DFT results

DD-PBE0 on HSE06 geometries gives the point defect Cd<sub>Si</sub> in 4H-silicon carbide (4H polytype, charge -1, spin 1/2, on the hexagonal site of Si, about C1 symmetry, nucleus: Cd with 4 C at 2.13 to 2.22 Å, part of the defect, 2.22 Å from the atom with the most spin) (remark: the isotropic part lacks core polarization) an isotropic hyperfine parameter a(¹¹¹Cd) of 236 MHz and an axial hyperfine parameter b of ¹¹¹Cd (defined by A∥ = a + 2b) of -75.3 MHz.

r²SCAN on HSE06 geometries predicts that the C<sub>P</sub>–Cd<sub>In</sub> center in indium phosphide (charge -1, spin 1/2, about C3v symmetry, nucleus: Cd with 3 P at 2.56 Å and 1 C at 2.67 Å, part of the defect, 2.67 Å from the atom with the most spin) (remark: the isotropic part lacks core polarization) has an isotropic hyperfine parameter a(¹¹¹Cd) of 174 MHz and an axial hyperfine parameter b of ¹¹¹Cd (defined by A∥ = a + 2b) of -34.1 MHz.

HSE gives Ca on Ga's site next to Cd on Ga's site in wurtzite GaN in P63mc (charge -1, spin 1/2, about Cs symmetry, nucleus: Cd with 4 N at 2.15 to 2.18 Å, part of the defect, 2.18 Å from the atom with the most spin) (remark: the isotropic part lacks core polarization) an isotropic hyperfine parameter a(¹¹¹Cd) of 183 MHz and an axial hyperfine parameter b of ¹¹¹Cd (defined by A∥ = a + 2b) of -13.4 MHz.